cobalt monosilicide (CoSi) (space group Fm-3m)
functional: r2SCAN
average volume per atom: 12.5 Å^3/atom